Computed values

binary-encounter-Bethe (BEB) theory on G0W0 levels//ωB97X-D3(BJ) predicts that gaseous AlMe2(SiMe3) (name: dimethyl(trimethylsilyl)aluminium) (remark: not checked against measurements) has a ⟨σ_ion v⟩ for Maxwellian electrons at kT_e = 2 eV of 7.8e-16 m³/s, a ⟨σ_ion v⟩ for Maxwellian electrons at kT_e = 3 eV of 5.9e-15 m³/s, a ⟨σ_ion v⟩ for Maxwellian electrons at kT_e = 5 eV of 3.6e-14 m³/s and a ⟨σ_ion v⟩ for Maxwellian electrons at kT_e = 10 eV of 1.8e-13 m³/s.
binary-encounter-Bethe (BEB) theory on G0W0 levels//ωB97X-D3(BJ) gives gaseous BHBr2 (name: dibromoborane) (remark: not checked against measurements) a ⟨σ_ion v⟩ for Maxwellian electrons at kT_e = 2 eV of 2.6e-16 m³/s, a ⟨σ_ion v⟩ for Maxwellian electrons at kT_e = 3 eV of 2.4e-15 m³/s, a ⟨σ_ion v⟩ for Maxwellian electrons at kT_e = 5 eV of 1.6e-14 m³/s and a ⟨σ_ion v⟩ for Maxwellian electrons at kT_e = 10 eV of 8.1e-14 m³/s.
binary-encounter-Bethe (BEB) theory on G0W0 levels//ωB97X-D3(BJ) predicts that gaseous Si(OMe)(OEt) (name: ethoxo(methoxo)silicon) (remark: not checked against measurements) has a ⟨σ_ion v⟩ for Maxwellian electrons at kT_e = 2 eV of 3.6e-16 m³/s, a ⟨σ_ion v⟩ for Maxwellian electrons at kT_e = 3 eV of 2.9e-15 m³/s, a ⟨σ_ion v⟩ for Maxwellian electrons at kT_e = 5 eV of 1.9e-14 m³/s and a ⟨σ_ion v⟩ for Maxwellian electrons at kT_e = 10 eV of 1e-13 m³/s.
binary-encounter-Bethe (BEB) theory on G0W0 levels//ωB97X-D3(BJ) gives gaseous SbCl4 (name: antimony tetrachloride) (remark: not checked against measurements) a ⟨σ_ion v⟩ for Maxwellian electrons at kT_e = 2 eV of 3.5e-16 m³/s, a ⟨σ_ion v⟩ for Maxwellian electrons at kT_e = 3 eV of 3.3e-15 m³/s, a ⟨σ_ion v⟩ for Maxwellian electrons at kT_e = 5 eV of 2.4e-14 m³/s and a ⟨σ_ion v⟩ for Maxwellian electrons at kT_e = 10 eV of 1.3e-13 m³/s.
binary-encounter-Bethe (BEB) theory on G0W0 levels//ωB97X-D3(BJ) gives gaseous Ru(dmbd)(CO)3 (name: tricarbonyl(2,3-dimethylbutadiene)ruthenium) (remark: not checked against measurements) a ⟨σ_ion v⟩ for Maxwellian electrons at kT_e = 2 eV of 1e-15 m³/s, a ⟨σ_ion v⟩ for Maxwellian electrons at kT_e = 3 eV of 7.2e-15 m³/s, a ⟨σ_ion v⟩ for Maxwellian electrons at kT_e = 5 eV of 4.2e-14 m³/s and a ⟨σ_ion v⟩ for Maxwellian electrons at kT_e = 10 eV of 2.1e-13 m³/s.
binary-encounter-Bethe (BEB) theory on G0W0 levels//ωB97X-D3(BJ) predicts that gaseous CoCl2(OH) (name: dichloro(hydroxo)cobalt) (remark: not checked against measurements) has a ⟨σ_ion v⟩ for Maxwellian electrons at kT_e = 2 eV of 1.7e-16 m³/s, a ⟨σ_ion v⟩ for Maxwellian electrons at kT_e = 3 eV of 1.7e-15 m³/s, a ⟨σ_ion v⟩ for Maxwellian electrons at kT_e = 5 eV of 1.3e-14 m³/s and a ⟨σ_ion v⟩ for Maxwellian electrons at kT_e = 10 eV of 7.3e-14 m³/s.
binary-encounter-Bethe (BEB) theory on Hartree-Fock orbitals with an ωB97M-V threshold gives gaseous ZrEt4 (name: tetraethylzirconium) (remark: not checked against measurements) a ⟨σ_ion v⟩ for Maxwellian electrons at kT_e = 2 eV of 1.3e-15 m³/s.
binary-encounter-Bethe (BEB) theory on G0W0 levels//ωB97X-D3(BJ) predicts that gaseous P(NCO)3 (name: tris(isocyanato)phosphine) (remark: not checked against measurements) has a ⟨σ_ion v⟩ for Maxwellian electrons at kT_e = 2 eV of 2.2e-16 m³/s, a ⟨σ_ion v⟩ for Maxwellian electrons at kT_e = 3 eV of 2e-15 m³/s, a ⟨σ_ion v⟩ for Maxwellian electrons at kT_e = 5 eV of 1.5e-14 m³/s and a ⟨σ_ion v⟩ for Maxwellian electrons at kT_e = 10 eV of 9.2e-14 m³/s.
binary-encounter-Bethe (BEB) theory on G0W0 levels//ωB97X-D3(BJ) gives gaseous AuMe2 (name: dimethylgold) (remark: not checked against measurements) a ⟨σ_ion v⟩ for Maxwellian electrons at kT_e = 2 eV of 4.7e-16 m³/s, a ⟨σ_ion v⟩ for Maxwellian electrons at kT_e = 3 eV of 3.5e-15 m³/s, a ⟨σ_ion v⟩ for Maxwellian electrons at kT_e = 5 eV of 2.1e-14 m³/s and a ⟨σ_ion v⟩ for Maxwellian electrons at kT_e = 10 eV of 1e-13 m³/s.
binary-encounter-Bethe (BEB) theory on G0W0 levels//ωB97X-D3(BJ) gives gaseous Al(SiMe3)Cl (name: chloro(trimethylsilyl)aluminium) (remark: not checked against measurements) a ⟨σ_ion v⟩ for Maxwellian electrons at kT_e = 2 eV of 1e-15 m³/s, a ⟨σ_ion v⟩ for Maxwellian electrons at kT_e = 3 eV of 6.4e-15 m³/s, a ⟨σ_ion v⟩ for Maxwellian electrons at kT_e = 5 eV of 3.5e-14 m³/s and a ⟨σ_ion v⟩ for Maxwellian electrons at kT_e = 10 eV of 1.6e-13 m³/s.
binary-encounter-Bethe (BEB) theory on Hartree-Fock orbitals with an ωB97M-V threshold predicts that gaseous SbCl2(NiPr2) (name: dichloro(diisopropylamido)antimony) (remark: not checked against measurements) has a ⟨σ_ion v⟩ for Maxwellian electrons at kT_e = 2 eV of 6.4e-16 m³/s, a ⟨σ_ion v⟩ for Maxwellian electrons at kT_e = 3 eV of 5.1e-15 m³/s, a ⟨σ_ion v⟩ for Maxwellian electrons at kT_e = 5 eV of 3.4e-14 m³/s and a ⟨σ_ion v⟩ for Maxwellian electrons at kT_e = 10 eV of 1.9e-13 m³/s.
binary-encounter-Bethe (BEB) theory on G0W0 levels//ωB97X-D3(BJ) predicts that gaseous CH2CHO (name: vinoxy radical) (remark: not checked against measurements) has a ⟨σ_ion v⟩ for Maxwellian electrons at kT_e = 2 eV of 1e-16 m³/s, a ⟨σ_ion v⟩ for Maxwellian electrons at kT_e = 3 eV of 9.2e-16 m³/s, a ⟨σ_ion v⟩ for Maxwellian electrons at kT_e = 5 eV of 6.6e-15 m³/s and a ⟨σ_ion v⟩ for Maxwellian electrons at kT_e = 10 eV of 3.8e-14 m³/s.
binary-encounter-Bethe (BEB) theory on Hartree-Fock orbitals with an ωB97M-V threshold predicts that gaseous CuCp(C2Me2) (name: (2-butyne)(cyclopentadienyl)copper) (remark: not checked against measurements) has a ⟨σ_ion v⟩ for Maxwellian electrons at kT_e = 2 eV of 1.4e-15 m³/s.
binary-encounter-Bethe (BEB) theory on G0W0 levels//ωB97X-D3(BJ) predicts that gaseous FeI (name: iron monoiodide) (remark: not checked against measurements; a ground state's spin is unsure) has a ⟨σ_ion v⟩ for Maxwellian electrons at kT_e = 2 eV of 8.4e-16 m³/s, a ⟨σ_ion v⟩ for Maxwellian electrons at kT_e = 3 eV of 5.1e-15 m³/s, a ⟨σ_ion v⟩ for Maxwellian electrons at kT_e = 5 eV of 2.4e-14 m³/s and a ⟨σ_ion v⟩ for Maxwellian electrons at kT_e = 10 eV of 9.5e-14 m³/s.
binary-encounter-Bethe (BEB) theory on G0W0 levels//ωB97X-D3(BJ) gives gaseous GaH3 (name: gallium trihydride) (remark: not checked against measurements) a ⟨σ_ion v⟩ for Maxwellian electrons at kT_e = 2 eV of 1.1e-16 m³/s, a ⟨σ_ion v⟩ for Maxwellian electrons at kT_e = 3 eV of 1e-15 m³/s, a ⟨σ_ion v⟩ for Maxwellian electrons at kT_e = 5 eV of 6.8e-15 m³/s and a ⟨σ_ion v⟩ for Maxwellian electrons at kT_e = 10 eV of 3.4e-14 m³/s.
binary-encounter-Bethe (BEB) theory on G0W0 levels//ωB97X-D3(BJ) predicts that gaseous RuBr(CO)3 (name: bromotricarbonylruthenium) (remark: not checked against measurements) has a ⟨σ_ion v⟩ for Maxwellian electrons at kT_e = 2 eV of 7.3e-16 m³/s, a ⟨σ_ion v⟩ for Maxwellian electrons at kT_e = 3 eV of 5.1e-15 m³/s, a ⟨σ_ion v⟩ for Maxwellian electrons at kT_e = 5 eV of 2.9e-14 m³/s and a ⟨σ_ion v⟩ for Maxwellian electrons at kT_e = 10 eV of 1.4e-13 m³/s.
binary-encounter-Bethe (BEB) theory on G0W0 levels//ωB97X-D3(BJ) predicts that gaseous Ni(dmamp)2 (name: bis(1-dimethylamino-2-methyl-2-propoxo)nickel) (remark: not checked against measurements) has a ⟨σ_ion v⟩ for Maxwellian electrons at kT_e = 2 eV of 1.6e-15 m³/s, a ⟨σ_ion v⟩ for Maxwellian electrons at kT_e = 3 eV of 1.1e-14 m³/s, a ⟨σ_ion v⟩ for Maxwellian electrons at kT_e = 5 eV of 6.4e-14 m³/s and a ⟨σ_ion v⟩ for Maxwellian electrons at kT_e = 10 eV of 3.3e-13 m³/s.
binary-encounter-Bethe (BEB) theory on G0W0 levels//ωB97X-D3(BJ) predicts that gaseous V(NtBu)F3 (name: (tert-butylimido)trifluorovanadium) (remark: not checked against measurements) has a ⟨σ_ion v⟩ for Maxwellian electrons at kT_e = 2 eV of 1.7e-16 m³/s, a ⟨σ_ion v⟩ for Maxwellian electrons at kT_e = 3 eV of 1.9e-15 m³/s, a ⟨σ_ion v⟩ for Maxwellian electrons at kT_e = 5 eV of 1.7e-14 m³/s and a ⟨σ_ion v⟩ for Maxwellian electrons at kT_e = 10 eV of 1.1e-13 m³/s.
binary-encounter-Bethe (BEB) theory on G0W0 levels//ωB97X-D3(BJ) predicts that gaseous In(OAc)3 (name: tris(acetato)indium) (remark: not checked against measurements) has a ⟨σ_ion v⟩ for Maxwellian electrons at kT_e = 2 eV of 3.1e-16 m³/s, a ⟨σ_ion v⟩ for Maxwellian electrons at kT_e = 3 eV of 3.2e-15 m³/s, a ⟨σ_ion v⟩ for Maxwellian electrons at kT_e = 5 eV of 2.5e-14 m³/s and a ⟨σ_ion v⟩ for Maxwellian electrons at kT_e = 10 eV of 1.5e-13 m³/s.
binary-encounter-Bethe (BEB) theory on G0W0 levels//ωB97X-D3(BJ) gives gaseous RhCp(cod) (name: (1,5-cyclooctadiene)(cyclopentadienyl)rhodium) (remark: not checked against measurements) a ⟨σ_ion v⟩ for Maxwellian electrons at kT_e = 2 eV of 2.4e-15 m³/s, a ⟨σ_ion v⟩ for Maxwellian electrons at kT_e = 3 eV of 1.4e-14 m³/s, a ⟨σ_ion v⟩ for Maxwellian electrons at kT_e = 5 eV of 7.3e-14 m³/s and a ⟨σ_ion v⟩ for Maxwellian electrons at kT_e = 10 eV of 3.3e-13 m³/s.
binary-encounter-Bethe (BEB) theory on G0W0 levels//ωB97X-D3(BJ) predicts that gaseous SnEt4 (name: tetraethyltin) (remark: not checked against measurements) has a ⟨σ_ion v⟩ for Maxwellian electrons at kT_e = 2 eV of 8.2e-16 m³/s, a ⟨σ_ion v⟩ for Maxwellian electrons at kT_e = 3 eV of 6.5e-15 m³/s, a ⟨σ_ion v⟩ for Maxwellian electrons at kT_e = 5 eV of 4.2e-14 m³/s and a ⟨σ_ion v⟩ for Maxwellian electrons at kT_e = 10 eV of 2.1e-13 m³/s.
binary-encounter-Bethe (BEB) theory on G0W0 levels//ωB97X-D3(BJ) predicts that gaseous Si(nBu)Cl3 (name: butyltrichlorosilane) (remark: not checked against measurements) has a ⟨σ_ion v⟩ for Maxwellian electrons at kT_e = 2 eV of 3.4e-16 m³/s, a ⟨σ_ion v⟩ for Maxwellian electrons at kT_e = 3 eV of 3.7e-15 m³/s, a ⟨σ_ion v⟩ for Maxwellian electrons at kT_e = 5 eV of 2.8e-14 m³/s and a ⟨σ_ion v⟩ for Maxwellian electrons at kT_e = 10 eV of 1.6e-13 m³/s.
binary-encounter-Bethe (BEB) theory on G0W0 levels//ωB97X-D3(BJ) gives gaseous AlCl(NEt2) (name: chloro(diethylamido)aluminium) (remark: not checked against measurements) a ⟨σ_ion v⟩ for Maxwellian electrons at kT_e = 2 eV of 7.4e-16 m³/s, a ⟨σ_ion v⟩ for Maxwellian electrons at kT_e = 3 eV of 5.2e-15 m³/s, a ⟨σ_ion v⟩ for Maxwellian electrons at kT_e = 5 eV of 3.1e-14 m³/s and a ⟨σ_ion v⟩ for Maxwellian electrons at kT_e = 10 eV of 1.5e-13 m³/s.
binary-encounter-Bethe (BEB) theory on G0W0 levels//ωB97X-D3(BJ) gives gaseous HfCl(NMe2)3 (name: chlorotris(dimethylamido)hafnium) (remark: not checked against measurements) a ⟨σ_ion v⟩ for Maxwellian electrons at kT_e = 2 eV of 1.2e-15 m³/s, a ⟨σ_ion v⟩ for Maxwellian electrons at kT_e = 3 eV of 8.5e-15 m³/s, a ⟨σ_ion v⟩ for Maxwellian electrons at kT_e = 5 eV of 5e-14 m³/s and a ⟨σ_ion v⟩ for Maxwellian electrons at kT_e = 10 eV of 2.5e-13 m³/s.